Calculated properties

DFT (r2SCAN) gives tetragonal CuAu₄Zn₄ (I4/mmm) a nearest neighbours (Cu–Au) of 2.66 Å and a nearest neighbours (Au–Zn) of 2.69 Å.
r²SCAN+U gives FeAsO4 (P-1) a nearest neighbours (As–O) of 1.67 Å and a nearest neighbours (Fe–O) of 1.88 Å.
DFT (r2SCAN) gives Ca2CoNi3As4 (P-4m2) a nearest neighbours (Ni–As) of 2.36 Å, a nearest neighbours (Co–As) of 2.42 Å and a nearest neighbours (Ca–As) of 3.11 Å.
r²SCAN+rVV10 predicts that triclinic C₂₄H₃₄N₄NiS₄ (P-1) has a nearest neighbours (H–C) of 1.08 Å, a nearest neighbours (N–C) of 1.32 Å, a nearest neighbours (C–C) of 1.39 Å, a nearest neighbours (C–S) of 1.71 Å and a nearest neighbours (Ni–S) of 2.19 Å.